When the (11-22) surface plane of RaNbO3 (space group P63/mmc, No. 194) is calculated with r2SCAN+rVV10 (remark: may be polar), the γ_surf is 1.39 J/m². When Ni4GaSi7 (space group Cm, No. 8) is calculated with r2SCAN, the net magnetization is 0.00 μB/atom. We ran r2SCAN on the (10-10) surface plane of FeAl (space group R-3m, No. 166) and found that its γ_surf is 2.01 J/m². We ran r2SCAN on the (103) surface of Zr3Ta2Ga3C (space group P4/mmm) and found that its E_vac − EF is 3.72 eV. We ran r2SCAN on the (20-21) surface plane of YNi3B2 (space group P6/mmm, No. 191) (spin-paired calculation) and found that its γ_surf is 1.78 J/m². We ran r2SCAN on the (10-10) surface plane of Nb5Ge3B (space group P63/mcm, No. 193) and found that its E_vac − EF is 4.59 eV. When ScTiNiSi2 (space group C2/m, No. 12) is calculated with r2SCAN, the atomic volume is 14.9 Å³/atom. We ran HSE06 on Pt3SbP5 (space group P3, No. 143) and found that its heat of formation is -0.72 eV per atom. When Li2TaVO6 (space group R3) is calculated with r2SCAN+rVV10, the heat of formation is -2.75 eV per atom. We ran PBEsol on the (111) surface of Nb3Ni2Si (space group Fd-3m) (no spin) and found that its γ_surf is 2.73 J/m². We ran r2SCAN on the (131) surface plane of Fe5Co4Ge (space group Cmmm, No. 65) and found that its E_vac − EF is 4.28 eV. We ran r2SCAN on BeGeAs2 (space group Pca21, No. 29) and found that its atomic volume is 19.8 Å³/atom. When Sr39LaCu15CdO64 (space group P1) is calculated with r2SCAN+U, the density is 5.49 g cm⁻³ and the formation energy ΔEcp relative to the most competing phases is 51 meV per atom. When AlRhF6 (space group Imma, No. 74) is calculated with r2SCAN, the heat of formation is -2.80 eV per atom. We ran r2SCAN on HfRu8Si7 (space group R-3m, No. 166) and found that its E_ads(O) from r2SCAN is -1.10 eV. When the (110) surface plane of YHf2VO8 (space group I-42m, No. 121) is calculated with r2SCAN, the γ_surf is 1.46 J/m².